DFT results

We ran rev-vdW-DF2 on CH3CH(CH3)OH/Ru(0001) precovered with dmpd at a density of 1.3 nm⁻² (1.59 nm² cell, dmpd: 2,4-dimethylpentadienyl) and found that its shortest adsorbate-to-substrate O–Ru bond distance is 2.34 Å, its longest carbon-carbon bond length in the adsorbate is 1.52 Å and its intramolecular C–O bond length of the adsorbed species is 1.46 Å.